W5S6Se4 [Cm] / r2SCAN+D3(BJ) / mean distance from the W site to its 6 nearest neighbours 2.454 Å